Simulation summary

Q: What does PBE give for orthorhombic ordered Sn0.125Ge0.125Si0.75O2 [Fmmm]?
A: The mean electron mass is 0.37 m_e.

Q: What does r2SCAN give for Va_Se (q = 0) in a sheet of S2Se2SnZr (36 atoms per supercell)?
A: The work function is 5.62 eV.

Q: What does PET-OMAD-S (machine-learned potential) give for trigonal C3HfVW [P3m1] (remark: without LO-TO splitting)?
A: The top optical phonon is 695 cm-1.

Task: estimate the PBE result for the (100) face of orthorhombic B2FeTi [Pmn21] (d_slab = 9.1 Å) (remark: not the ground state).
Answer: mean distance to the nearest neighbour 1.974 Å, distance between the film's outermost nuclei 7.643 Å and shortest distance between two atoms 1.768 Å

Task: estimate the HSEsol result for a two-dimensional structure of 4H-S2Sn (4L).
Answer: theoretical smallest direct gap 2.273 eV
Measurements on bulk S2Sn (CdI2 type (C6), P-3m1) find a smallest direct gap of 2.88 eV (direct transition, optical absorption).

Task: estimate the PBE result for Cd_Ga in tetragonal ordered In0.5Ga0.25Al0.25N [I-4] (1 out of 4) (remark: doubtful).
Answer: net spin moment of the cell 0.333 μB and largest spin moment on one atom 0.059 μB

Q: What does MS2 give for Ag2SbPS6 [Cm]?
A: The hole mass (harmonic mean over directions) is 1.761 m_e.

Q: What does PBE give for Ta3Sn [Pm-3n]?
A: The energy of formation is -0.03 eV/atom.

Q: What does PBEsol give for a neutral Co-on-Ni antisite in CoNiAl2 [Pmma] (32-atom cell)?
A: The density of states within about 0.4 eV of the Fermi level is 0.555 states/eV per atom, the net spin moment of the cell is 0.022 μB and the largest spin moment on one atom is 0.007 μB.

Task: estimate the PBE result for InAlAsSb [R3m].
Answer: density of states within about 0.4 eV of the Fermi level 0.069 states/eV per atom

Task: estimate the LDA result for D019 Co3Mo.
Answer: net moment 0.10 μB/atom

Q: What does PET-OMat-S (machine-learned potential) give for rhombohedral CHfNTi [R3m]?
A: The volume is 11.1 Å³/atom.

Task: estimate the LDA result for rock-salt ZrN [Fm-3m].
Answer: density of states within about 0.4 eV of the Fermi level 0.318 states/eV per atom

Task: estimate the r2SCAN result for a two-dimensional structure of monoclinic AgI4In [P2/m] (layer count 1).
Answer: electron affinity 4.80 eV

Q: What does MACE-MPA-0 (machine-learned potential) give for cubic ordered Mn3Al0.5Ga0.5C [Fm-3m]?
A: The energy of formation is -0.22 eV/atom.

Q: What does PBEsol give for the (001) face of cubic CNb (d_slab = 6.7 Å)?
A: The work function is 3.63 eV.
Experimentally, CNb (Fm-3m) has a work function of 3.8 eV.